DFT results

Q: What does r2SCAN on HSE06 geometries give for the Au-Sb pair (Au<sub>Si</sub>–Sb<sub>Si</sub>) in c-silicon (charge +1, spin 1/2, about Cs symmetry, nucleus: Sb with 3 Si at 2.53 to 2.54 Å and 1 Au at 2.61 Å, part of the defect, 4.08 Å from the atom with the most spin) (remark: the ground state is unsure; the isotropic part lacks core polarization; in a test radical the isotropic part was over 25% off the all-electron value)?
A: The isotropic ¹²¹Sb hyperfine coupling constant is -34.4 MHz and the anisotropic HFCC A<sub>dip</sub>(¹²¹Sb) (with A∥ = A<sub>iso</sub> + 2A_dip) is 7.49 MHz.

Task: estimate the detailed balance with unit sticking on r2SCAN+rVV10//rev-vdW-DF2 result for Ni(tmeda)Cl2 adsorbed on Al-terminated NiAl(100) (tmeda: tetramethylethylenediamine) (remark: the same calculation in rev-vdW-DF2 missed its lab check on binding energies; may be bound too weakly, as this method favours another spin; some starts fell apart, so it may be short-lived).
Answer: log10(k<sub>d</sub>/s⁻¹) for desorption at 200 °C -33.4, log10(k<sub>d</sub>/s⁻¹) for desorption at 300 °C -24.5 and log10(k<sub>d</sub>/s⁻¹) for desorption at 400 °C -18.3

Task: estimate the LAK ΔSCF on r2SCAN geometries result for an O atom (neighbours Ga at 1.81 Å (which has 4 O), Ga at 1.83 Å (5 O), Zn at 2.12 Å (5 O); 2.91 Å from the defect) at an O vacancy holding one H (charge +1; as H on metal; the missing O was bonded to 3 Ga; nearest metals Ga at 1.7 Å, Ga at 2.7 Å, Ga at 2.8 Å, Ga at 3.1 Å and Ga at 3.4 Å) in amorphous gallium zinc oxide with an atomic Ga:Zn ratio of 5:1 (remark: not checked against measurements; a learned potential made the glass; without the cell's charged background, about 0.2 eV higher per unit of positive charge).
Answer: ΔBE(O 1s) relative to the O mean in the defect-free film -0.44 eV

Task: estimate the PBEsol (partly with r2SCAN force constants) + T-matrix and Boltzmann transport result for a La atom occupying a Si lattice site in 4H-silicon carbide (4H polytype, quasi-cubic (k) Si site, neutral, 1 unpaired electron, 1e20 defects/cm³) (remark: the same calculation in r2SCAN missed its lab check; leaves out scattering by the defect's spin or reorientation; from a small supercell, whose images affect the defect strongly; the force constants are rough; sensitive to a small gap between the defect's levels).
Answer: average phonon-defect scattering rate at 2 THz due to force-constant changes only 2.7 ns⁻¹, average phonon-defect scattering rate at 3 THz due to force-constant changes only 39 ns⁻¹, average phonon-defect scattering rate at 4 THz due to force-constant changes only 520 ns⁻¹, average phonon-defect scattering rate at 6 THz due to force-constant changes only 140 ns⁻¹, average phonon-defect scattering rate at 8 THz due to force-constant changes only 110 ns⁻¹ and average phonon-defect scattering rate at 12 THz due to force-constant changes only 67 ns⁻¹

Q: What does HSE06 on r2SCAN geometries give for a hydroxyl's O at interstitial H (charge -1; with two electrons trapped on metals) in amorphous In-Ga oxide (In:Ga = 1:1) (remark: such values missed their lab check; a learned potential made the glass; some sites may ionize in a larger cell; some sites aren't minima in HSE06; most sites include a lasting rearrangement of the glass; most sites are probably less stable than at charge +1)?
A: The size of the quadrupole coupling C_Q of ¹⁷O, mean over the 7 sites where it's bonded to 3 In is 4.92 MHz and the unsigned ¹⁷O QCC (C_Q), avg. of the 7 O(1 In, 1 Ga) sites is 6.29 MHz.

Q: What does r2SCAN+rVV10 give for the etch step (*Ge)2(*GeH)GeH + Br(g) → (*Ge)2(*GeH)Ge• + HBr(g) (Br• taking H) on Ge(100)-(2×1), with one H on each dimer atom (1.28 nm² cell) (remark: its k-points omit Γ, so the gap may be too wide)?
A: The highest occupied orbital energy of the initial slab on the absolute vacuum scale is -4.92 eV and the slab conduction band minimum (CBM) including surface states, relative to vacuum, before reaction is -3.54 eV.

Q: What does r2SCAN on HSE06 geometries give for the O-S pair (O<sub>N</sub>–S<sub>N</sub>) in zincblende boron nitride (charge +1, spin 1/2, about Cs symmetry, nucleus: S with 4 B at 1.70 to 1.79 Å, part of the defect, 1.7 Å from the atom with the most spin) (remark: this charge is never the stable one)?
A: The C<sub>Q</sub>(³³S) is -1.58 MHz and the atomic spin population (Voronoi partitioning) is 0.053 electrons.

Q: What does LAK on r2SCAN geometries give for an In atom (bonded to 6 O at 2.16 to 2.26 Å) in amorphous In-Ga-Zn-O (In:Ga:Zn = 3:1:1) (defect-free, quenched sample 6) (remark: such values missed their lab check, which had only other elements; a learned potential made the glass; the sign means little, as η is near 1)?
A: The indium-115 quadrupolar coupling C_Q is -96 MHz.

Task: estimate the r2SCAN+rVV10 result for a shorted capacitor of polar (Pca21) Hf0.5Zr0.5O2 (001) between O-ended RuO2(100) electrodes (8 cation planes thick, ordered alloy, rutile RuO2 strained to fit the film, abrupt single-domain model, polarization counted from cubic fluorite, with 1 O removed for each outermost cation at its top interface, polarized toward the top interface, at the interface that the polarization points toward) (remark: not checked against measurements; an electrode reconstructed; the film reconstructed here).
Answer: d<sub>int</sub> (last cation plane of the film to first plane of the electrode) 0.70 angstrom, rumpling of the electrode's first atomic plane 0.54 angstrom and net charge of the nearer electrode half by Bader partitioning, normalised to interface area -10.90 e/nm²

Q: What does ωB97M-V//r2SCAN+rVV10 give for CF<sub>2</sub> adsorbed on AlN(10-10) with one NH<sub>2</sub> on each top Al and one H on each top N (coverage 1.08 per nm², intact) (remark: not checked against measurements; at best metastable, as a reacted form is lower in r2SCAN+rVV10)?
A: The E<sub>ads</sub> (negative for stable adsorption) is -0.93 eV.

Q: What does rev-vdW-DF2//r2SCAN+rVV10 give for the reaction OH* + EtOH → OEt* + H2O (surface group's replacement) on a-InGaZnO<sub>4</sub> surface with an areal OH density of 6.9 × 10¹⁴ cm⁻² (1.16 nm² cell) (remark: not checked against measurements; one patch of a glass that a learned potential made; the barrier may be largely the molecule's release from another site)?
A: The transition-state energy above the adsorbed reactants is 0.59 eV, the E(TS) − E(separated reactants) is -0.32 eV, the reverse barrier from the adsorbed products is 0.33 eV and the overall energy barrier including desorption (largest rise from any state to a subsequent one) is 0.92 eV.

Task: estimate the DFT (r2SCAN) result for the recoil ejection of SO2 from the surface of monolayer of MoS2, then modified (S replaced by 2 O: 2.9 per nm²) (kick along the outward normal to the group SO2 as a whole with ligands that it shared with its neighbours, which has 1 S-O and 1 O-Mo bonds to the surface and whose S lies 0.87 Å below the highest atom, 1.40 nm² cell at 0 K).
Answer: S–O internuclear separation for the bond holding it to the surface before the recoil is applied 1.70 angstrom, O–Mo internuclear separation for the bond holding it to the surface before the recoil is applied 1.97 angstrom, mean S–O bond distance within the group prior to the kick 1.50 angstrom, group Bader charge q<sub>Bader</sub> before recoil 0.02 e, net atomic charge from Bader analysis of the S atom about to be kicked 2.47 e and average Bader charge on the bonded Mo neighbours prior to recoil 2.11 e

Q: What does hybrid DFT (HSE06) give for the Ga-H pair (Ga<sub>Si</sub>–H<sub>i</sub>) in zincblende Si<sub>0.5</sub>Ge<sub>0.5</sub> (an ordered alloy, charge -1, spin 1/2, about Cs symmetry, nucleus: Si with 4 Ge at 2.38 to 2.40 Å, 8.23 Å from the atom with the most spin) (remark: this charge is never the stable one; probably depends on the cell's size)?
A: The atomic spin population (Voronoi partitioning) is 0.012 electrons, the net s-electron spin within the atom's projector augmented-wave sphere is 0.002 electrons and the atomic p spin population ρ<sub>p</sub> (PAW sphere) is 0.003 electrons.

Task: estimate the PBEsol on HSE06 geometries result for the As-Ca pair (As<sub>N</sub>–Ca<sub>Ga</sub>) in wurtzite gallium nitride in P6<sub>3</sub>mc (charge +2, spin 1/2, about C1 symmetry, nucleus: N with 4 Ga at 1.94 to 1.97 Å, 3.28 Å from the atom with the most spin).
Answer: a<sub>iso</sub>(¹⁴N) 7.38 MHz, axial part b of the ¹⁴N hyperfine interaction (A∥ = a<sub>iso</sub> + 2b) 3.16 MHz, e²Qq/h (¹⁴N) 0.44 MHz and atomic spin population (Voronoi partitioning) 0.064 electrons

Q: What does hybrid DFT (HSE06) give for the Ca-Si pair (Ca<sub>Hf</sub>–Si<sub>Hf</sub>) in monoclinic hafnium oxide in P2<sub>1</sub>/c (charge -1, spin 1/2, about C1 symmetry, nucleus: Hf with 7 O at 2.02 to 2.33 Å, 3.54 Å from the atom with the most spin) (remark: this charge is never the stable one)?
A: The atomic spin population (Voronoi partitioning) is -0.001 electrons and the N<sub>d</sub>↑ − N<sub>d</sub>↓ in the atom's PAW sphere is -0.002 electrons.

Task: estimate the RPBE result for interstitial B at the MoSi<sub>2</sub>(110)/TaN(0001) coincidence interface (tetragonal MoSi<sub>2</sub>, N-terminated WC-type TaN) (one solute atom per 0.71 nm², matched at 4:9 surface cells, rotated by 0.1°, TaN strained by 2.8% and 2.5%) (remark: the same calculation in r2SCAN missed its lab check; an idealized interface, with no sites tried inside the TaN; the fracture surfaces are metastable).
Answer: ΔW<sub>sep</sub> per solute atom (Rice-Wang), solute on the MoSi<sub>2</sub> fracture surface, negative for embrittlement 0.40 eV

Task: estimate the transition-state theory on RPBE with r2SCAN+rVV10's prefactor result for a single Bi adatom at an A step (with a square microfacet) of Au(111) (remark: the same calculation in r2SCAN+rVV10 missed its lab check on barriers).
Answer: hopping rate per path for step descent at 25 °C 130000 s⁻¹, hopping rate per path for step descent at 100 °C 3.4e+06 s⁻¹, hopping rate per path for step descent at 250 °C 1.4e+08 s⁻¹ and hopping rate per path for step descent at 400 °C 1.1e+09 s⁻¹

Q: What does DFT (r2SCAN) give for diffusion of the interstitial H along the coincidence interface of Al-terminated θ-CuAl2(001) with TiN(001) (matched at 1:4 surface cells, rotated by 0°, TiN strained by 0.3% and 0.3%) (remark: this method missed its lab check; an idealized interface)?
A: The migration barrier E<sub>m</sub>, [010] direction is 1.12 eV, the migration barrier E<sub>m</sub>, [-100] direction is 1.12 eV, the minimum migration barrier over directions, relative to the bulk value is 1.03 eV and the migration barrier in the easiest direction minus the bulk's, plus the segregation energy is 0.55 eV.

Task: estimate the DFT (r2SCAN) result for the 13 O atoms (those within 4 Å of the defect) at an O vacancy holding one H (charge +1; as H on metal; the missing O was bonded to 2 In and 2 Zn; nearest metals Zn at 1.9 Å, In at 2.2 Å, In at 2.3 Å, Zn at 2.7 Å and In at 3.8 Å) in amorphous indium zinc oxide with an atomic In:Zn ratio of 5:1 (remark: not checked against measurements; a learned potential made the glass; without the cell's charged background, about 0.2 eV higher per unit of positive charge).
Answer: average initial-state O 1s core-level binding energy shift relative to the same atoms in the defect-free structure 0.13 eV

Task: estimate the hybrid DFT (HSE06) result for F on O's site next to Y on Zr's site in monoclinic ZrO2 in P21/c (charge -1, spin 1/2, on the O site with 3 Zr at a mean 2.09 Å, about C1 symmetry, nucleus: Y with 6 O at 2.16 to 2.34 Å and 1 F at 2.24 Å, part of the defect, 4.24 Å from the atom with the most spin) (remark: hardly checked against measurements for such a metal; the isotropic part lacks core polarization).
Answer: A<sub>iso</sub>(⁸⁹Y) 0.05 MHz and anisotropic ⁸⁹Y hyperfine parameter b (A∥ = a + 2b) 0.02 MHz

Task: estimate the PBEsol ΔSCF on r2SCAN geometries result for an O atom (bonded to 1 Ti at 1.95 Å and 3 Hf at 2.03 to 2.70 Å; 2.8 Å from the defect's centre; 1.9 Å into the amorphous HfO2 from the electrode's outer plane) at interstitial N (0.3 Å outside the electrode's outer plane) in a stack of Ti<sub>3</sub>AlC(001)/amorphous HfO<sub>2</sub>/Ti<sub>3</sub>AlC(001) (remark: atoms' shifts narrowly missed their lab check; one small model of the interface; the stack's own moments are left out; the shift's zero is unsure by a few tenths of an eV).
Answer: shift in the oxygen 1s core-electron binding energy from its mean between 3 and 5.5 Å from the metal in defect-free amorphous HfO<sub>2</sub> -0.21 eV, initial-state term of ΔE<sub>B</sub>(O 1s) relative to the mean E<sub>B</sub> at 3–5.5 Å from the metal in defect-free amorphous HfO<sub>2</sub> -0.05 eV and core-hole screening contribution to the O 1s binding energy shift, referenced to the average over sites 3–5.5 Å from the metal in defect-free a-HfO<sub>2</sub> -0.16 eV

Task: estimate the ωB97M-V/C-PCM//B3LYP-D4 result for Si–H cleavage through NH<sub>3</sub>-assisted water attack on Si(OH)<sub>3</sub>-H in aqueous solution (3 further explicit waters, etchant at 1 mol/L, associative path) (remark: this method missed its lab check).
Answer: ΔG<sub>PC</sub> relative to isolated reactants (T = 25 °C) -56.5 kJ/mol

Task: estimate the HISS + one-dimensional multiphonon theory with HSE06 coupling result for the Zn-vacancy pair (Zn<sub>Ga</sub>–V<sub>As</sub>) in zincblende gallium arsenide (net spin 1 μB at charge -1 and 0 μB at charge -2) (remark: one charge is never the lowest (negative U); one vibration describes it poorly; such values missed their lab check badly, and real capture can be far faster).
Answer: electron capture cross section by direct multiphonon emission at 300 K for the defect in charge state -1 2.9e-16 cm²

Task: estimate the DFT (r2SCAN) result for an O atom (bonded to 2 Ga and 1 Zn; 3.59 Å from the defect) at interstitial H (charge -1; as a hydroxyl; nearest metals In at 2.5 Å, In at 2.6 Å, Ga at 2.6 Å, In at 2.6 Å and In at 2.8 Å) in amorphous In-Ga-Zn-O (In:Ga:Zn = 3:2:1) (remark: such values missed their lab check; a learned potential made the glass; it may ionize in a larger cell; metals trap two of the electrons, and in HSE06 such forms are almost never as stable as charge +1).
Answer: ¹⁷O quadrupolar coupling constant C_Q 5.28 MHz and quadrupolar asymmetry parameter η<sub>Q</sub> 0.75